We ran PET-OMat-S (machine-learned potential) on a neutral silver-site vacancy (VAg) (site 6 of 7) in orthorhombic Ag14GaSn (space group Amm2, No. 38) (32-atom cell, from the pure elements) and found that its energy of formation is 0.36 eV.